Calculated properties

Sc8CP3Te3 (space group R-3m) was studied in r²SCAN, where its imaginary dielectric function ε_2 (interband only) at 0.5 eV equals 15, its imaginary dielectric function ε_2 (interband only) at 0.75 eV equals 5.0, its imaginary dielectric function ε_2 (interband only) at 1 eV equals 8.4, its imaginary dielectric function ε_2 (interband only) at 1.25 eV equals 6.9, its imaginary dielectric function ε_2 (interband only) at 1.5 eV equals 4.7 and its imaginary dielectric function ε_2 (interband only) at 2 eV equals 6.1.